First-principles data

ordered K0.5Li0.5CuBr2 (001) surface in I222, No. 23, 8.3 Å thick | DFT-LDA | calculated band-gap energy: 2.18 eV
CdAt2 in R-3m, No. 166, sheet, 4L | PBEsol+D3 | calculated band-gap energy: 1.46 eV
Ba2MgSn6 (10-10) surface in P-3m1, No. 164, 18.0 Å thick | HSE | calculated band-gap energy: 0.00 eV
HfZr2TiN4 in P4mm, (110) surface, 6.7 Å film | GGA-PBEsol | calculated band-gap energy: 0.00 eV
Sc2Te3 (010) surface in P21/m, No. 11, 10.1 Å thick | HSE | calculated band-gap energy: 1.44 eV
TiTaAl in P63/mmc, (10-10) surface, 7.9 Å film | HSE12 | calculated band-gap energy: 0.00 eV
Ti4Nb4Rh in I4/mmm, (110) surface, 13.6 Å film | HSE | calculated band-gap energy: 0.00 eV
In3AsS2 in Immm | TASK | calculated band-gap energy: 0.00 eV